{"compound": "a single W adatom on Ta(110) with Mo in a quarter of its top layer", "method": "r2SCAN+rVV10", "remark": "the added element's arrangement is assumed", "shortest adatom–Ta bond length at the saddle point of the hop with the lowest activation energy [Å]": 2.42, "adatom z coordinate at the saddle point of the easiest hop, with the clean surface's topmost atom at z = 0 [Å]": 1.81, "Bader charge at the saddle point for the most favorable hop [e]": -0.51, "abs(ms) of the adatom from Hirshfeld partitioning, saddle point of the lowest-barrier hop [μ_B]": 0.60}